{"compound": "Ca3AlN3(0001) slab", "space_group": "P6_3/m, hexagonal", "method": "DFT (r2SCAN)", "ionisation energy [eV]": 4.06}
{"compound": "K3Ca2BiO6(10-1) slab", "space_group": "C2/m, monoclinic", "method": "DFT (r2SCAN)", "ionisation energy [eV]": 3.84}
{"compound": "Y2IrO6(010) slab", "space_group": "P2_12_12_1, orthorhombic", "method": "DFT (r2SCAN)", "ionisation energy [eV]": 5.08}
{"compound": "V2Mo2O11", "space_group": "P21/m", "system": "(101) surface", "method": "r²SCAN+U", "ionisation energy [eV]": 8.59}